Calculated properties

[r2SCAN meta-GGA] an interstitial O2 molecule in amorphous InGaZnO4 of low density (4.75 g/cm³), at a site beside a void where it rests at charge 0 as a triplet O2 molecule, with O bonded to no metal, and O bonded to no metal, Fermi level at the conduction band minimum, against O2 gas (remark: a learned potential made the glass; not checked against measurements, and a related check on crystals missed; without dispersion; one site in one model; in a larger cell the conduction band may take its electrons; includes a lasting rearrangement of the glass): formation energy (charge -2) = -0.17 eV
[HSE06 hybrid DFT] V_O defect in the interface region of SiO2 on Si(001), a-SiO2, 0.6 Å from interface 2, 2-Si-bonded site, E_F at Si VBM, chemical potential from the O2 molecule (remark: one site in one model; not checked against measurements): formation energy (charge +2) = 7.41 eV, formation energy (charge +1) = 7.17 eV, formation energy (charge 0) = 5.57 eV
[r2SCAN+rVV10//rev-vdW-DF2] Al/Rh-terminated RhAl(110) with adsorbed RhCl2 (remark: the same calculation in rev-vdW-DF2 missed its lab check): formation energy (against Rh(s), HCl(g) and H2(g)) = -1.85 eV
[RPBE//rev-vdW-DF2] Rh(C2H4)2Cp adsorbed on Rh(111) precovered with 5.7 NH per nm², slab cell with a surface area of 1.57 nm² (remark: the same calculation in rev-vdW-DF2 missed its lab check on clean surfaces): formation energy (against Rh(C2H4)2Cp(g)) = 0.18 eV
[rev-vdW-DF2] Ir(111) with adsorbed cyclo-CCCH2CH2CCHCH2CH (remark: this method missed its lab check): formation energy (against CH4(g) and H2(g)) = 6.54 eV
[RPBE//rev-vdW-DF2] CHCHCHC adsorbed on Ru/Si-terminated CsCl-type RuSi(110) (remark: the same calculation in rev-vdW-DF2 missed its lab check): formation energy (against CH4(g) and H2(g)) = 6.62 eV
[optB88-vdW//rev-vdW-DF2] AlH(CH3)2I on the Al-terminated (001) surface of θ-phase CuAl2 (remark: the same calculation in rev-vdW-DF2 missed its lab check): formation energy (against Al(s), CH4(g), HI(g) and H2(g)) = -1.76 eV
[RPBE//rev-vdW-DF2] CHCC adsorbed on Mo/Si-terminated tetragonal MoSi2(110) (remark: the same calculation in rev-vdW-DF2 missed its lab check): formation energy (against CH4(g) and H2(g)) = 5.30 eV